{"formula": "IrLaSbO6", "sg": "P312, #149", "case": "-4.5% biaxial strain in the (0001) plane, other dimensions held", "xc": "GGA-PBEsol", "net magnetization [μB/atom]": 0.11}
{"formula": "TaCo2", "sg": "I4/mmm", "xc": "r²SCAN", "net magnetization [μB/atom]": 0.97}
{"formula": "SnMnTl2Te4", "sg": "I-42m, #121", "case": "+2% biaxial strain in the (001) plane", "xc": "GGA-PBEsol", "net magnetization [μB/atom]": 0.00}
{"formula": "NiFe3Si4", "sg": "R3, #146", "case": "at 7.5 GPa", "xc": "GAM", "net magnetization [μB/atom]": 0.27}
{"formula": "CuCoRhW", "sg": "F-43m, #216", "xc": "r²SCAN", "remark": "doubtful", "net magnetization [μB/atom]": 0.29}
{"formula": "Cu2Ni5", "sg": "Immm, #71", "xc": "r²SCAN", "net magnetization [μB/atom]": 0.45}
{"formula": "Al3CoTi2", "sg": "Cmmm, #65", "xc": "DFT-LDA", "net magnetization [μB/atom]": 0.00}
{"formula": "CuLiNaF6", "sg": "P-31c, #163", "xc": "r²SCAN", "net magnetization [μB/atom]": 0.11}
{"formula": "CrZn3", "sg": "I4/mmm", "case": "spins alternating (100) planes", "xc": "HSE", "net magnetization [μB/atom]": 0.00}
{"formula": "SnCoIrCr", "sg": "F-43m, #216", "xc": "r²SCAN", "net magnetization [μB/atom]": 1.01}
{"formula": "CdFe5", "sg": "Cmmm, #65", "xc": "GGA-PBEsol", "net magnetization [μB/atom]": 1.99}
{"formula": "CoCs5SeO2", "sg": "P4/mmm, #123", "xc": "MS-PBEl", "net magnetization [μB/atom]": 0.22}
{"formula": "double perovskite SmNaCs2Cl6", "xc": "PBEsol+SOC", "net magnetization [μB/atom]": 0.50}
{"formula": "CrFeSr2Se6", "sg": "Fm-3m, #225", "case": "at 2 GPa", "xc": "LAK", "net magnetization [μB/atom]": 0.75}
{"formula": "MnCuIn2S4", "sg": "Fmm2, #42", "xc": "HSE", "net magnetization [μB/atom]": 0.55}
{"formula": "SnCo7", "sg": "Fm-3m, #225", "xc": "vdW-DF-cx", "net magnetization [μB/atom]": 1.21}